Computed values

| Compound | Case | Theory | Remark | Transition level above valence band of amorphous InGa3Zn2O8 (+4/+3) [eV] |
|---|---|---|---|---|
| C on O's site with added H near the interface of amorphous HfO2 on amorphous InGa3Zn2O8 | 1.9 Å into the amorphous InGa3Zn2O8 from interface 1 | TASK | one site in one model; a metastable level in HSE06; the glass itself may hold the carrier; the passivant doesn't stay bonded at the defect; includes a wider rearrangement of the stack; a lower state of another sort isn't counted; its depth differs with its charge; the same calculation in HSE06 missed its lab check | 1.82 |